Calculations on SrLaVO4 (I4mm) with PBEsol yield a volume of 13.0 Å³/atom.